First-principles data

| compound | space group | case | method | surface energy γ [J/m²] |
|---|---|---|---|---|
| Rh₃Ca₄H₁₂ | Im3̄m | (211) slab | r2SCAN+rVV10 | 1.20 |
| Zr2MoTc | Fm-3m | (311) surface | r2SCAN+rVV10 | 2.26 |
| Ge₃O₅F₂ | Immm | (001) slab | r2SCAN+rVV10 | 0.17 |
| Zr2Ga3 | Fdd2 | (120) surface | DFT (r2SCAN) | 1.66 |
| Ba₂LiI₅ | I4/mcm | (112) slab | r2SCAN+rVV10 | 0.26 |
| WP₂ | C2/m | (101̄) slab | DFT (r2SCAN) | 1.42 |
| CuZnS2 | P-3m1 | (0001) surface | DFT (r2SCAN) | 0.24 |
| PdF2-type MgF₂ | - | (111) slab | DFT (r2SCAN) | 0.70 |